Compound  Symmetry  Case  Method  Remark  Result
a free-standing (210) film of 8 cation layers cut from antipolar orthorhombic (Pbca) Hf0.5Zr0.5O2  -  indexed on a 10.0 × 5.2 × 5.1 Å cell, Hf and Zr in alternate planes, with 3 H2O taken up on each face per 73 Å² cell  r2SCAN+rVV10  this method missed its lab check  surface energy (mean of both faces, relative to the crystal and free H2O at 0 K) 0.7 J/m²; energy change from the bare film (per H2O taken up, negative if favorable) -1.998 eV
self-standing CeO2(100) film of 6 cationic layers derived from the bulk Fm-3m fluorite structure  -  3 HF adsorbed on each surface per 29 Å² cell  HSE06 on r2SCAN+rVV10 geometries  not checked against measurements  surface energy (mean of both faces, relative to the crystal and free HF at 0 K) -1.1 J/m²; energy relative to the bulk cubic (fluorite, Fm-3m) phase and free HF at 0 K -337.8 meV per cation; energy change from the bare film (per HF taken up, negative if favorable) -1.615 eV
cubic nickel  Fm-3m, #225  (7 -1 1) surface, unreconstructed (100) vicinal  r2SCAN+rVV10 on rescaled PBEsol geometries  not checked against measurements  surface energy 2.9 J/m²
cubic iridium  Fm-3m, #225  (7 7 -1) surface, unreconstructed (110) vicinal  r2SCAN+rVV10 on rescaled PBEsol geometries  not checked against measurements; run without spin, though a magnetic state lies lower  surface energy 3.5 J/m²
a free-standing (101) film of 4 cation layers cut from anatase (I41/amd) TiO2  -  2×1 cell, with 1 × (3 O replaced by 2 N) on each face per 39 Å² cell  r2SCAN on r2SCAN+rVV10 geometries  not checked against measurements  surface energy (mean of both faces, relative to the crystal and free NH3 and H2O at 0 K) 2.8 J/m²; energy change from the bare film (per 3 O replaced by 2 N, taking up NH3 and giving off H2O, negative if favorable) 5.047 eV; magnitude of the difference between its faces' vacuum levels 0.00 eV
(100)-cut slab of alpha-PbO2-type GeO2 (Pbcn) with 6 cationic layers and vacuum on both sides  -  hkl in the 4.3 × 5.3 × 4.8 Å cell setting, 1 H2O/25 Å² adsorbed on each face  LDA on r2SCAN+rVV10 geometries  the same calculation in r2SCAN+rVV10 missed its lab check  surface energy (mean of both faces, relative to the crystal and free H2O at 0 K) 0.4 J/m²; energy change from the bare film (per H2O taken up, negative if favorable) -2.424 eV